formula; space group; theory; remark; ΔHf [eV/atom]
rhombohedral Ta7V6; R-3m, rhombohedral; HSE06 hybrid DFT; doubtful: it includes the strain energy of another functional's geometry; -0.1
NbMo2; I4/mmm; DFT-LDA; doubtful: it includes the strain energy of another functional's geometry; -0.1
Mo3W5Cr; Imm2; GGA-PBEsol; -; 0.0
rhombohedral Sr2La2MgIn3; R3m, rhombohedral; r2SCAN meta-GGA; -; -0.5